DFT results

When 36H-SiC (P3m1) (+1.5% uniaxial strain along [0001]) is calculated with PBEsol, the E(ε) − E(0) is 3.800 meV/atom and the uniaxial normal stress (compression negative) is 7.795 GPa.

When trigonal Si₅Ge₆C (P3m1) (+1.5% uniaxial strain along [0001], other dimensions held) is calculated with PET-OMat-S (machine-learned potential), the E(ε) − E(0) is 2.373 meV/atom and the uniaxial normal stress (compression negative) is 2.473 GPa.

When cubic Ru (Fm-3m) (+1% biaxial strain in the (111) plane) is calculated with GFN1-xTB (tight binding), the E(ε) − E(0) is 5.097 meV/atom and the avg. in-plane stress (+ = tension) is 4.888 GPa.

We ran rigid-ion Morse (force field) on monoclinic SrMg₄O₅ (C2/m) (+3% biaxial strain in the (001) plane) and found that its E(ε) − E(0) is 11.40 meV/atom and its avg. in-plane stress (+ = tension) is 5.130 GPa.